First-principles data

With r2SCAN ΔSCF on r2SCAN+rVV10 geometries, we obtain for a B atom (in BF2; bonded to 2 F, and to Si of the surface) of reacted BF3 (split into BF2 (on Si) and F (on Si)) on bare Si(100), with buckled dimers (p(2×2)) (coverage 0.85 per nm²) (remark: its lab check passed, but had no case like this; other products may be lower; less sure, as electrons probably drifted into a level that the hole pulls down) a B 1s core-electron binding energy (CEBE) from the adsorbate-free substrate's vacuum level on a scale anchored to one measured line of 197.39 eV.

With PBEsol ΔSCF on r2SCAN+rVV10 geometries, we obtain for a B atom (bonded to 3 F, and to O of the surface) of intact adsorbed BF3 on surface of dried amorphous SiO$_{2}$, with exposed Si atoms under strain and 1.4 free OH per square nanometre (coverage 0.69 per nm²) (remark: its lab check passed, but had no case like this; one small patch, and a learned potential made the glass; the surface is metastable, as it has a lower form; at best metastable, as a reacted form is lower) a B 1s core-electron binding energy (CEBE) from the adsorbate-free substrate's vacuum level on a scale anchored to one measured line of 199.52 eV.

Calculations on a B atom (bonded to 3 F, and to O of the surface) of intact adsorbed BF3 on p(2×1)-O/Mo(110) (0.5 ML, threefold hollow) (coverage 0.89 per nm²) with RPBE ΔSCF on r2SCAN+rVV10 geometries (remark: its lab check passed, but had no case like this) yield a B 1s binding energy (referenced to the Fermi level, calibrated to one measured line) of 193.77 eV.

With r2SCAN ΔSCF on r2SCAN+rVV10 geometries, we obtain for a B atom (bonded to 3 C, and to O of the surface) of intact adsorbed BMe3 on hydroxylated (0001) surface of α-Al$_{2}$O$_{3}$ with a bridging OH density of 15.3 nm⁻² (coverage 0.73 per nm²) (remark: its lab check passed, but had no case like this) a B 1s core-electron binding energy (CEBE) from the adsorbate-free substrate's vacuum level on a scale anchored to one measured line of 193.49 eV.

With RPBE ΔSCF on r2SCAN+rVV10 geometries, we obtain for a B atom (bonded to 3 H, and to 3 Ir of the surface) of intact adsorbed BH3 on Ir(111) slab with a p(2×2) array of O adatoms in threefold fcc positions (¼ monolayer) (coverage 0.98 per nm²) (remark: its lab check passed, but had no case like this; at best metastable, as a reacted form is lower) a B 1s binding energy (referenced to the Fermi level, calibrated to one measured line) of 189.42 eV.

Calculations on a B atom (bonded to 3 H, and to N of the surface) of intact adsorbed BH3 on NH$_{2}$- and NH-covered beta-phase Si$_{3}$N$_{4}$(0001) (6.0 and 6.0 per nm², respectively) (coverage 0.67 per nm²) with PBEsol ΔSCF on r2SCAN+rVV10 geometries (remark: its lab check passed, but had no case like this) yield a B 1s core-electron binding energy (CEBE) from the adsorbate-free substrate's vacuum level on a scale anchored to one measured line of 192.20 eV.